First-principles data

crystal; symmetry; theory; remark; energy of mixing ΔE_mix (reference states: CdHgC₄N₄Se₄ and CdHgC₄N₄S₄, both in space group I4̄) [meV atom⁻¹]
CdHgC₄N₄Se₃S; No. 1; r2SCAN+D3(BJ)-ATM; doubtful: it includes the strain energy of another functional's geometry; 0.312
CdHgC4N4SeS3; P1; r2SCAN+D3(BJ)-ATM; doubtful: it includes the strain energy of another functional's geometry; 0.296